First-principles data

## Al4ZnAg3Sr2 (#115), Pb incorporated on the Al sublattice (site 1 of 3), 6.25% Pb doping
r²SCAN results
D(E) averaged from about 0.4 eV below to about 0.4 eV above EF: 0.444 states/eV per atom

## In4SbSe3 (#139), neutral Sb-on-Se antisite (site 2 of 2), calculated in a cell of 32 atoms
HISS results
D(E) averaged from about 0.4 eV below to about 0.4 eV above EF: 0.267 states/eV per atom

## CuPd9Pt2 (#123)
PBEsol results
C33: 265.5 GPa
C44: 86.50 GPa
Poisson's ratio (Voigt–Reuss–Hill average): 0.368

## AgSrTeF (#129)
PBEsol results
calculated bandgap: 1.33 eV

## ordered Zr0.75Ti0.25N (#65), neutral Zr vacancy defect (site 1 of 2), 32 atoms per supercell, pure elements as reference
r2SCAN+SOC results
formation energy E_f: 2.16 eV

## Al3BP3As (#25), Sb incorporated on the As sublattice, 1 in every 4 substituted
AM05 results
remark: doubtful: it includes the strain energy of another functional's geometry
ΔE_sub: 1.29 eV

## Ca2HgBr6 (C2/m), neutral Hg interstitial, 27-atom cell
RS-DDH results
calculated highest occupied to lowest unoccupied eigenvalue gap: 2.780 eV

## WB2 (#166), (11-20)-oriented surface, 6.0 Å thick film
r²SCAN results
D(E) averaged from about 0.2 eV below to about 0.2 eV above EF: 0.357 states/eV per atom

## Pt3Zr2S5Se5 (#156)
r2SCAN+D3(BJ) results
a-axis lattice constant: 3.668 Å
c: 27.92 Å

## ordered Hf1.5Zr1.5Ir2Cu (#12)
SCAN+rVV10 results
remark: doubtful: it includes the strain energy of another functional's geometry
E_form: -0.80 eV per atom

## SnNbHfS6 (#149), nanosheet, 2 ML
WC results
vacuum work function: 5.81 eV

## SnSSe (#156), neutral Se-on-S antisite (site 3 of 4), 36 atoms per supercell, pure elements as reference
rev-vdW-DF2 results
formation energy E_f: 0.22 eV